Q: What does r²SCAN+SOC give for the point defect Cᵢ⁰ in Mo₂W₃NbC₃ in P3m1 (36-atom supercell, elemental reference states) (remark: doubtful: it includes the strain energy of another functional's geometry)?
A: The formation energy is 0.82 eV.

Q: What does GGA-PBEsol give for the point defect Te_Cd⁰ (next to 2 Se and 2 Te) in Zn₂Cd₃Se₄Te in Imm2 (30-atom supercell, elemental reference states) (remark: doubtful: it relaxed to a cell whose proportions differ from the given one's by over 8%)?
A: The formation energy is 2.19 eV.

Q: What does GGA-PBEsol give for the point defect V_Al⁰ in AlTi₂LaO₆ in Pmc2₁ (40-atom supercell, elemental reference states)?
A: The formation energy is -0.37 eV.

Q: What does optB88-vdW give for a neutral O vacancy (site 2 of 2) in MgCO3 in P321 (45-atom cell, from the pure elements) (remark: doubtful: it includes the strain energy of another functional's geometry)?
A: The formation energy is 4.96 eV.

Q: What does r²SCAN give for the point defect V_Sr⁰ in Pd₄Ca₃Sr in P4/mmm (32-atom supercell, elemental reference states)?
A: The formation energy is 2.52 eV.

Q: What does LDA give for the point defect Asᵢ⁰ in As₂OS₂ in P1 (30-atom supercell, elemental reference states) (remark: doubtful: it includes the strain energy of another functional's geometry)?
A: The formation energy is 1.08 eV.

Task: estimate the HSE06 result for the point defect Agᵢ⁰ in Bi₄AgPd₃Sr₂ in P4̄m2 (30-atom supercell, elemental reference states) (remark: doubtful: it includes the strain energy of another functional's geometry).
Answer: formation energy 0.83 eV

Q: What does GGA-PBEsol give for the point defect V_Ti⁰ in Bi₂CoTi₄ in C2/c (28-atom supercell, elemental reference states) (remark: doubtful: it relaxed to a cell whose proportions differ from the given one's by over 8%)?
A: The formation energy is 2.10 eV.